Simulation summary

monoclinic HfO2, Fe on the Hf site, charge +2, spin 3, about C1 symmetry, nucleus: O with 1 Fe at 1.85 Å and 2 Hf at 2.10 Å, 1.85 Å from the atom with the most spin | PBEsol on HSE06 geometries (remark: a lower, rearranged state exists; not a gapped ground state in this method) | ¹⁷O A_iso: -1.90 MHz | anisotropic part b of the ¹⁷O hyperfine interaction (A∥ = a_iso + 2b): 2.12 MHz | quadrupolar coupling constant χ of oxygen-17: -3.70 MHz | ∫(ρ↑ − ρ↓) dV over the atom's Voronoi cell: 0.105 electrons
α-quartz SiO2 [P3221], B-Ga pair (B(Si)–Ga(Si)), charge -1, spin 1/2, about C1 symmetry, nucleus: O with 1 B at 1.53 Å and 1 Ga at 1.91 Å, with the most spin | PBEsol on HSE06 geometries | ¹⁷O A_iso: -27.7 MHz | anisotropic part b of the ¹⁷O hyperfine interaction (A∥ = a_iso + 2b): -104 MHz | quadrupolar coupling constant χ of oxygen-17: -9.35 MHz | ∫(ρ↑ − ρ↓) dV over the atom's Voronoi cell: 0.694 electrons
alpha-Al2O3 [R-3c], interstitial C, charge +3, spin 1/2, about C1 symmetry, nucleus: O with 4 Al at 1.86 to 1.98 Å, 2.44 Å from the atom with the most spin | r2SCAN on HSE06 geometries (remark: a lower, rearranged state exists; in a test radical the isotropic part was over 25% off the all-electron value) | ¹⁷O A_iso: -17.5 MHz | anisotropic part b of the ¹⁷O hyperfine interaction (A∥ = a_iso + 2b): -7.06 MHz
InGaZnO4 [P2/m], Re on the Ga site, Ga and Zn ordered in rows, charge +3, spin 1/2, about Cs symmetry, nucleus: O with 1 Re at 1.81 Å and 2 Zn at 2.11 to 2.12 Å, 1.81 Å from the atom with the most spin | DD-PBE0 on HSE06 geometries | ¹⁷O A_iso: -9.88 MHz | anisotropic part b of the ¹⁷O hyperfine interaction (A∥ = a_iso + 2b): -21.9 MHz | quadrupolar coupling constant χ of oxygen-17: 6.19 MHz | ∫(ρ↑ − ρ↓) dV over the atom's Voronoi cell: 0.116 electrons
anatase TiO2 [I41/amd], Fe on the Ti site, charge +2, spin 2, about Cs symmetry, nucleus: O with 1 Fe at 1.86 Å and 2 Ti at 1.99 to 2.01 Å, 1.86 Å from the atom with the most spin | DFT-HSE06 (remark: a lower, rearranged state exists) | ¹⁷O A_iso: -3.10 MHz | anisotropic part b of the ¹⁷O hyperfine interaction (A∥ = a_iso + 2b): -4.65 MHz | quadrupolar coupling constant χ of oxygen-17: -4.69 MHz | electric field gradient asymmetry parameter: 0.64 | ∫(ρ↑ − ρ↓) dV over the atom's Voronoi cell: 0.030 electrons | s contribution to the site's PAW-sphere spin magnetisation: 0.001 electrons
bixbyite In2O3 [Ia-3], vacancy on the In sublattice, charge -2, spin 1/2, on the In site with 6 O at a mean 2.19 Å, about C1 symmetry, nucleus: O with 4 In at 2.17 to 2.26 Å, 2.73 Å from the atom with the most spin | r2SCAN on HSE06 geometries (remark: this charge is never the stable one; in a test radical the isotropic part was over 25% off the all-electron value) | ¹⁷O A_iso: -5.10 MHz | anisotropic part b of the ¹⁷O hyperfine interaction (A∥ = a_iso + 2b): -9.77 MHz
beta-Ga2O3, C on the O site, charge +1, spin 1/2, on the O site with 3 Ga at a mean 1.87 Å, about Cs symmetry, nucleus: O with 4 Ga at 1.83 to 2.10 Å, 2.72 Å from the atom with the most spin, mean of 2 alike | DFT-HSE06 (remark: this charge is never the stable one) | ¹⁷O A_iso: -13.4 MHz | anisotropic part b of the ¹⁷O hyperfine interaction (A∥ = a_iso + 2b): -7.52 MHz | quadrupolar coupling constant χ of oxygen-17: -2.57 MHz | electric field gradient asymmetry parameter: 0.13 | ∫(ρ↑ − ρ↓) dV over the atom's Voronoi cell: 0.043 electrons | s contribution to the site's PAW-sphere spin magnetisation: 0.002 electrons
Si2N2O [Cmc21], Cu on Si's site, charge -1, spin 1, about C1 symmetry, nucleus: O with 1 Si at 1.59 Å and 1 Cu at 1.82 Å, 1.82 Å from the atom with the most spin | DD-PBE0 on HSE06 geometries | ¹⁷O A_iso: -24.0 MHz | anisotropic part b of the ¹⁷O hyperfine interaction (A∥ = a_iso + 2b): -5.71 MHz | quadrupolar coupling constant χ of oxygen-17: -3.42 MHz | ∫(ρ↑ − ρ↓) dV over the atom's Voronoi cell: 0.111 electrons